First-principles data

NiO [R-3m], Li substituting for Ni, 1 in 14 by PBE+U -> net spin magnetic moment per cell 1 μB, largest atomic spin magnetic moment 1.627 μB
ordered In₀.₇₅Ga₀.₂₅N [P3m1, trigonal], neutral In monovacancy (site 2 of 3), 32 atoms per supercell by DFT-LDA -> net spin magnetic moment per cell 2.921 μB, largest atomic spin magnetic moment 0.737 μB